DFT results

HISS predicts that tetragonal CaY$_2$Zn$_2$ intermetallic (space group P4/mbm) has a density of states N(E) averaged over approximately E$_F$ ± 0.2 eV of 0.752 states/eV per atom.
r²SCAN+SOC gives a Ga-for-Mo substitution (GaMo) (site 1 of 2) in hexagonal molybdenum nitride (MoN) (space group P6$_3$/mmc) (1 in 16) (remark: doubtful: it includes the strain energy of another functional's geometry) a substitution energy of 2.07 eV.